Relaxed structures from a DFT study of a free-standing (101) film of 8 cation layers cut from polar orthorhombic (Pca21) ZrO2; polar axis c, with 2 × (F⁻ added on the positive face and O replaced by F on the negative face) per 37 Å² cell

They can include metastable forms, forms that only their symmetry keeps from distorting, and reference structures, such as a clean host or a free molecule. Many lattices were held, and may come from another functional. Learned potentials proposed many of the starting structures, and made any amorphous part.

A film (4 F, 30 O and 16 Zr atoms), relaxed in r2SCAN+rVV10:
50
Lattice="5.0622 0 0 0 7.3253 0 0 0 30.7" pbc="T T F"
F 0.917 4.014 6.991
F 4.602 1.223 8.86
Zr 1.253 3.946 8.884
O 2.18 5.811 8.927
O 2.155 2.122 8.963
Zr 1.314 0.274 9.334
O 4.482 4.041 9.641
Zr 3.592 2.284 10.679
O 0.241 6.688 10.738
O 2.726 0.31 10.778
O 2.218 3.911 10.842
Zr 3.539 5.623 10.877
O 0.399 1.977 11.377
O 4.478 4.571 12.353
Zr 1.249 0.416 12.603
O 2.745 2.029 12.595
O 2.219 5.777 12.56
Zr 1.257 3.767 12.799
O 4.505 0.019 13.342
O 0.497 2.349 14.05
Zr 3.673 5.668 14.248
O 2.758 3.736 14.407
O 2.218 0.099 14.491
Zr 3.685 1.758 14.563
O 0.501 5.046 14.668
O 4.585 0.565 16.031
Zr 1.401 3.854 16.136
O 2.869 5.513 16.208
O 2.327 1.875 16.291
Zr 1.413 7.269 16.45
O 4.588 3.26 16.644
O 0.581 5.592 17.356
Zr 3.829 1.844 17.898
O 2.342 3.583 18.103
Zr 3.837 5.196 18.095
O 2.866 7.161 18.139
O 0.608 1.04 18.346
O 4.688 3.634 19.317
Zr 1.547 7.315 19.822
O 2.868 1.702 19.856
O 2.36 5.302 19.92
Zr 1.494 3.328 20.018
O 4.845 6.248 19.961
O 0.603 1.571 21.058
Zr 3.772 5.339 21.364
O 2.93 3.491 21.736
Zr 3.832 1.666 21.815
F 0.483 4.388 21.836
O 2.904 7.127 21.772
F 4.16 1.598 23.709
